Simulation summary

HSE12 run on Mo2RhNi (Pmmm), neutral Ni-on-Mo antisite, 32-atom cell finished: mean density of states in a window of roughly ±0.4 eV centred on EF = 0.514 states/eV per atom
LDA run on rhombohedral C3HfNTi3 (R3m, #160), lead substitutional on titanium (site 2 of 3), doped with 16.7% lead finished: mean density of states in a window of roughly ±0.4 eV centred on EF = 0.282 states/eV per atom
SOGGA run on Sc4AsSbBi2 (P2/m), P substituting for Bi (site 1 of 2), 1 in 8 finished: mean density of states in a window of roughly ±0.4 eV centred on EF = 0.251 states/eV per atom
r²SCAN+rVV10 run on RuCo2Ni (P4/mmm), neutral O interstitial, 32-atom cell finished: mean density of states in a window of roughly ±0.4 eV centred on EF = 0.792 states/eV per atom, spin polarization near the Fermi level = -29.89 %, total spin magnetic moment of the cell = 49.73 μB, maximum local spin moment = 2.130 μB
HSE06 run on tetragonal Au5GeIn (P4/mmm, #123), tin substitutional on indium, site fraction 1/4 finished: mean density of states in a window of roughly ±0.4 eV centred on EF = 0.267 states/eV per atom
r²SCAN+rVV10 run on cubic CuNi4Ta (F-43m, #216), iron substitutional on nickel, site fraction 1/16 finished: mean density of states in a window of roughly ±0.4 eV centred on EF = 0.680 states/eV per atom, spin polarization near the Fermi level = -9.18 %, total spin magnetic moment of the cell = 4.13 μB, maximum local spin moment = 2.738 μB
HSE06 run on tetragonal ordered Mg1.5Zn0.5Au (P4/mmm, #123), neutral magnesium-site vacancy (next to 4 Au, 6 Mg and 4 Zn), simulation box of 24 atoms finished: mean density of states in a window of roughly ±0.4 eV centred on EF = 0.244 states/eV per atom
PBEsol run on D88 Si3V5, antimony substitutional on silicon, site fraction 1/12 finished: mean density of states in a window of roughly ±0.4 eV centred on EF = 0.835 states/eV per atom, total spin magnetic moment of the cell = 0.000 μB, maximum local spin moment = 0.000 μB
PBEsol run on rhombohedral CoRu3Y2 (R-3m, #166) finished: mean density of states in a window of roughly ±0.4 eV centred on EF = 1.127 states/eV per atom, spin polarization near the Fermi level = -19.65 %, maximum local spin moment = 0.742 μB
HSE06 run on TiIrGe (P-62c), Ga substituting for Ge, 1 in 12 (remark: doubtful: the average over energy may be far from the value at the Fermi level itself, and can even change the other way) finished: mean density of states in a window of roughly ±0.4 eV centred on EF = 0.239 states/eV per atom
N12 run on cubic Rh3V (Pm-3m, #221), tungsten substitutional on vanadium, site fraction 1/8 finished: mean density of states in a window of roughly ±0.4 eV centred on EF = 0.824 states/eV per atom
PBEsol run on cubic Gd4InRh (F-43m, #216) finished: mean density of states in a window of roughly ±0.4 eV centred on EF = 1.574 states/eV per atom, spin polarization near the Fermi level = -40.37 %, Hill shear modulus = 27.66 GPa, VRH-averaged elastic modulus E = 72.34 GPa, elastic stiffness c11 = 102.2 GPa, elastic stiffness c12 = 42.81 GPa
SCAN+rVV10 run on Hf3Zr3PdSb2 (P31m), neutral Hf-on-Zr antisite, 27-atom cell finished: mean density of states in a window of roughly ±0.4 eV centred on EF = 0.636 states/eV per atom
r²SCAN run on BaSrNiBiO6 (I-4m2) finished: mean density of states in a window of roughly ±0.4 eV centred on EF = 0.152 states/eV per atom, mixing enthalpy with respect to Fm-3m Ba2NiBiO6 and Fm-3m Sr2NiBiO6 = 6.054 meV/atom
HSE06 run on hexagonal B3Ru7 (P63mc, #186), nitrogen substitutional on boron, site fraction 1/12 finished: mean density of states in a window of roughly ±0.4 eV centred on EF = 0.614 states/eV per atom
PBEsol run on orthorhombic CoNi2 (Immm, #71), neutral nickel-on-cobalt antisite defect, simulation box of 27 atoms finished: mean density of states in a window of roughly ±0.4 eV centred on EF = 1.179 states/eV per atom, spin polarization near the Fermi level = -64.27 %, total spin magnetic moment of the cell = 24.88 μB, maximum local spin moment = 1.745 μB
PBEsol run on tetragonal Mo2TaW (P4/mmm, #123), neutral molybdenum-site vacancy, simulation box of 32 atoms finished: mean density of states in a window of roughly ±0.4 eV centred on EF = 0.586 states/eV per atom
HSE06 run on orthorhombic Ir2PdY3 (Cmmm, #65) finished: mean density of states in a window of roughly ±0.4 eV centred on EF = 0.339 states/eV per atom, Hill shear modulus = 48.52 GPa, VRH-averaged elastic modulus E = 128.6 GPa, Poisson's ratio νH in the Hill approximation = 0.325
HSEsol run on tetragonal B2Rh5Sc2V (P4/mbm, #127), neutral rhodium-on-vanadium antisite defect, simulation box of 40 atoms finished: mean density of states in a window of roughly ±0.4 eV centred on EF = 0.254 states/eV per atom, spin polarization near the Fermi level = 14.91 %, total spin magnetic moment of the cell = 5.752 μB, maximum local spin moment = 1.720 μB
PBEsol run on ScCoCuSn (F-43m), neutral Sc vacancy, 32-atom cell finished: mean density of states in a window of roughly ±0.4 eV centred on EF = 0.766 states/eV per atom
r²SCAN+SOC run on orthorhombic CuGa2Sc (Cmcm, #63), gold substitutional on copper, site fraction 1/8 finished: mean density of states in a window of roughly ±0.4 eV centred on EF = 0.367 states/eV per atom
PBEsol run on monoclinic In5Pd6Zn (C2/m, #12) finished: mean density of states in a window of roughly ±0.4 eV centred on EF = 0.353 states/eV per atom
PBEsol run on quadruple perovskite SrFe4Cu3O12 (Im-3), Mn substituting for Cu, 1 in 6 finished: mean density of states in a window of roughly ±0.4 eV centred on EF = 0.565 states/eV per atom, spin polarization near the Fermi level = -22.92 %, total spin magnetic moment of the cell = 20.29 μB
HSE06 run on orthorhombic N4Ti3V (Cmmm, #65), niobium substitutional on vanadium, site fraction 1/4 finished: mean density of states in a window of roughly ±0.4 eV centred on EF = 0.329 states/eV per atom
HISS run on hexagonal Co3Ir3W2 (P-6m2, #187), rhodium substitutional on iridium, doped with 11.1% rhodium finished: mean density of states in a window of roughly ±0.4 eV centred on EF = 0.261 states/eV per atom, spin polarization near the Fermi level = 3.46 %, total spin magnetic moment of the cell = 15.51 μB, maximum local spin moment = 2.058 μB
BEEF-vdW run on trigonal NZr6 (P-31m, #162) finished: mean density of states in a window of roughly ±0.4 eV centred on EF = 0.942 states/eV per atom
LDA run on rhombohedral Mo7Ti (R-3m, #166) finished: mean density of states in a window of roughly ±0.4 eV centred on EF = 0.536 states/eV per atom
HISS run on hexagonal Ge3Nb3Ti2 (P63/mcm, #193), vanadium substitutional on titanium, site fraction 1/8 (remark: doubtful: the cells may differ in a second way, such as a distortion that only some of them made, so their differences needn't come from the stated change) finished: mean density of states in a window of roughly ±0.4 eV centred on EF = 0.493 states/eV per atom
PBEsol run on Ti4Ru2NiAl9 (P4mm), neutral Ti vacancy (site 4 of 4), 32-atom cell finished: mean density of states in a window of roughly ±0.4 eV centred on EF = 0.655 states/eV per atom
r²SCAN run on cubic CuH6SrTi (F-43m, #216), neutral titanium-on-strontium antisite defect, simulation box of 36 atoms finished: mean density of states in a window of roughly ±0.4 eV centred on EF = 0.187 states/eV per atom, spin polarization near the Fermi level = 43.22 %, total spin magnetic moment of the cell = 5.974 μB, maximum local spin moment = 1.919 μB
PBEsol run on rhombohedral Al3Hf2Rh (R-3m, #166), neutral aluminum-on-rhodium antisite defect, simulation box of 24 atoms finished: mean density of states in a window of roughly ±0.4 eV centred on EF = 0.735 states/eV per atom
LDA run on hexagonal BIr (P63/mmc, #194), neutral hydrogen interstitial, simulation box of 32 atoms finished: mean density of states in a window of roughly ±0.4 eV centred on EF = 0.191 states/eV per atom